Formula & System & Functional & Remark & Pt 4f7/2 binding energy (referenced to the Fermi level, calibrated to one measured line) [eV] & Pt 4f7/2 chemical shift referenced to the substrate's own Pt 4f7/2 line [eV] \\
\hline
bare Pt(111) & surface Pt atom (bonded to 9 Pt, and to Si of the adsorbate; 0.1 Å above the adsorbate-free surface's top heavy atom) beside reacted SiHCl3 (split into Cl3Si (on Pt) and H (on Pt)), coverage 0.94 per nm² & PBEsol ΔSCF on r2SCAN+rVV10 geometries & its lab check passed, but had no case like this; other products may be lower & 71.63 & 0.56 \\